{"compound": "rhombohedral Ag6SeCl12", "space_group": "#148", "method": "r2SCAN+rVV10", "V/N [Å³ per atom]": 23.1}
{"compound": "monoclinic Al3MgSc6", "space_group": "#11", "method": "r2SCAN meta-GGA", "V/N [Å³ per atom]": 21.1}